Calculated properties

We ran PBE on SrPbTi2O6 (space group I4mm, no. 107) and found that its ρ_calc is 6.285 g/cm³, its avg. NN distance rNN is 2.028 angstrom and its cell parameter a is 5.534 angstrom.